{"compound": "Zn₈Sr₃Ba", "space_group": "P3m1, No. 156", "method": "r²SCAN", "formation energy [eV/atom]": -0.2}
{"compound": "SnNiMg₁₄", "space_group": "Amm2, No. 38", "method": "r²SCAN", "formation energy [eV/atom]": 0.0}
{"compound": "CuNaP₂O₇", "space_group": "Cc, No. 9", "method": "r²SCAN", "formation energy [eV/atom]": -1.9}
{"compound": "Ti₂Er₂O₅S₂", "space_group": "I4/mmm, No. 139", "method": "r²SCAN", "formation energy [eV/atom]": -3.2}
{"compound": "K2LaPu3O12", "space_group": "C2/m", "method": "r2SCAN+U", "formation energy [eV/atom]": -2.6}
{"compound": "AlNi₄La₂Si", "space_group": "P3̄m1, No. 164", "method": "r²SCAN", "formation energy [eV/atom]": -0.6}
{"compound": "Ca2MnSb2", "space_group": "Cmc21", "method": "r2SCAN+rVV10", "formation energy [eV/atom]": -0.9}
{"compound": "SrRuSbO6", "space_group": "P312", "method": "r²SCAN", "formation energy [eV/atom]": -1.9}